Computed values

Q: What does DFT (PBEsol) give for CsCuO₂ (Cmcm, #63) (+1.5% equibiaxial strain in (001), other strain components zero)?
A: The lowest zone-center optical phonon frequency (negative if imaginary) is 51.47 cm-1.

Q: What does r2SCAN+rVV10 give for K2CaC2O6 (R-3m) (-3% biaxial strain in the (10-10) plane)?
A: The theoretical band gap is 5.14 eV.

Q: What does DFT (PBE) give for Ga₇CCl₁₂ (R3̄, #148)?
A: The DOS within ~0.4 eV of EF is 0.152 states/eV per atom.

Q: What does PBE+D3(BJ) give for ordered HfSe₁.₇₅Te₀.₂₅ (Pm, #6) (+2% biaxial strain parallel to (001))?
A: The distance from selenium to the furthest atom in its first coordination sphere is 2.690 Å and the lattice strain Δd/d0 of the (001) planes is -0.905 %.

Q: What does DFT (PBEsol) give for CoNi₆Cu (P4/mmm, #123) (uniaxially strained by -0.8% along [001]) (remark: doubtful)?
A: The mean transverse normal strain is 0.284 %.

Q: What does PET-OMat-S (machine-learned potential) give for IrNiSi (F4̄3m, #216) (remark: without LO-TO splitting)?
A: The maximum zone-center phonon frequency (no LO-TO splitting) is 253 cm-1.

Task: estimate the PET-OMat-S (machine-learned potential) result for TaNbC (P3̄m1, #164) (-1.5% biaxial strain parallel to (112̄0)).
Answer: lowest zone-center optical phonon frequency (negative if imaginary) 58.16 cm-1

Q: What does DFT (PBE) give for Rb₂BiPb₃ (R3̄m, #166) (cell parameters taken from K₂BiPb₃) (remark: doubtful)?
A: The DOS within ~0.2 eV of EF is 0.499 states/eV per atom.

Q: What does DFT (PBE) give for a freestanding sheet of Bi₂Se₂Te?
A: The ionization potential (IP) is 5.96 eV.

Q: What does DFT (PBEsol) give for AuGa₃ (Amm2, #38) (under +1.5% shear between [010] and [100])?
A: The ⟨dNN⟩ is 2.686 Å, the shortest Ga nearest-neighbour distance is 2.678 Å and the distance from gallium to the furthest atom in its first coordination sphere is 3.056 Å.

Q: What does r2SCAN meta-GGA give for Co2AlPb2 (P-3m1)?
A: The theoretical band gap is 0.00 eV.

Q: What does mBJ give for Y₃In₄N₇ (C2/m, #12) (remark: doubtful)?
A: The orientationally averaged effective hole mass (harmonic average) is 0.696 m_e.

Q: What does DFT (PBE) give for TlIn₃PAs₃ (Amm2, #38)?
A: The formation energy per atom is -0.14 eV atom⁻¹.

Q: What does MS2 give for a freestanding sheet of germanium selenide (biaxial strain ε∥ = +1.6%)?
A: The theoretical band gap is 1.33 eV.

Task: estimate the DFT (PBEsol) result for RuWNiAl (F4̄3m, #216) (cell parameters taken from RuCoNiAl).
Answer: DOS within ~0.2 eV of EF 0.666 states/eV per atom, ⟨vF⟩ 3.252 10⁵ m/s, largest on-site spin moment 0.000 μ_B, direction-averaged Drude plasma frequency 4.480 eV and product of resistivity and electron mean free path, averaged over directions 9.562 10⁻¹⁶ Ω m²

Q: What does HSE06@PBE give for rosiaite-type calcium metaantimonate (uniaxially strained by +2.25% along [11̄00])?
A: The theoretical band gap is 4.48 eV.
When unstrained CaSb2O6 (layered structure, P-31m) is measured, the band gap is 3.6 eV.

Task: estimate the DFT (PBE) result for wurtzite aluminum nitride (uniaxially strained by +1% along [0001], zero transverse strain).
Answer: orientationally averaged effective hole mass (harmonic average) 0.663 m_e

Q: What does PBE+D3(BJ) give for Ca₂ZnAs₂ (I4/mmm, #139) (remark: without LO-TO splitting)?
A: The maximum zone-center phonon frequency (no LO-TO splitting) is 331 cm-1.

Task: estimate the DFT (PBE) result for BaSrHf₂O₆ (I4̄2m, #121).
Answer: unit cell dimension a 5.854 Å, c-axis length 8.377 Å, mass density 7.842 g/cm3 and ⟨dNN⟩ 2.222 Å

Task: estimate the DFT-LDA result for tantalum carbide (P6₃/mmc, #194) (wurtzite starting geometry).
Answer: B0 282 GPa
In experiments on TaC (Fm-3m), the bulk modulus is 330 GPa (298 K, isothermal).

Q: What does BLYP give for B2 HgMn?
A: The total magnetic moment per atom is 0.00 Bohr magnetons per atom.

Task: estimate the PET-OMat-S (machine-learned potential) result for HgCdSeTe (Amm2, #38) (remark: without LO-TO splitting).
Answer: maximum zone-center phonon frequency (no LO-TO splitting) 147 cm-1

Task: estimate the DFT (PBEsol) result for MgZnSe2 (Cm).
Answer: formation energy per atom -0.92 eV atom⁻¹

Task: estimate the optB88-vdW result for WSeTe (Pm, #6) (-1% biaxial strain parallel to (001)).
Answer: DOS within ~0.4 eV of EF 0.273 states/eV per atom, elastic strain energy 2.613 meV/atom and ⟨σ∥⟩ (tension positive) -1.837 GPa

Q: What does r2SCAN meta-GGA give for PbGe₂SiO₈ (Pmmm, #47) (remark: without LO-TO splitting)?
A: The maximum zone-center phonon frequency (no LO-TO splitting) is 895 cm-1.

Task: estimate the SevenNet-l3i5 (machine-learned potential) result for PbBi₂SnO₆ (R3, #146).
Answer: volume per atom 16.4 A^3/atom

Task: estimate the PET-OMat-S (machine-learned potential) result for CoNi5Cu2Al8 (Cmmm).
Answer: B0 150 GPa

Task: estimate the DFT (PBEsol) result for TaW₄Ti₃ (Cmmm, #65).
Answer: volume per atom 16.0 A^3/atom

Task: estimate the DFT (PBEsol) result for LiCu3O2 (R-3m).
Answer: formation energy per atom -0.76 eV atom⁻¹

Q: What does DFT (PBE) give for GaY₂BN₄ (Pm, #6) (remark: doubtful)?
A: The orientationally averaged effective hole mass (harmonic average) is 0.831 m_e.

Task: estimate the r2SCAN meta-GGA result for Pb₂CeWS₆ (P4/mmm, #123).
Answer: near-EF spin polarization 35.95 %

Q: What does MACE-MPA-0 (machine-learned potential) give for Co₄TaZrSi₄ (C2/m, #12) (remark: without LO-TO splitting)?
A: The maximum zone-center phonon frequency (no LO-TO splitting) is 492 cm-1.